First-principles data

1. FeB-type TiSi (Pnma), dilute Pd solute: r²SCAN (remark: it replaces Ti; with a chemical potential of -1.54 eV for the replaced atom) enthalpy of solution from the pure element 0.43 eV